Computed values

formula & symmetry & theory & calculated bandgap energy [eV] \\
\hline
SnCd2GeP4 & I-4, no. 82 & DFT-r2SCAN & 1.01 \\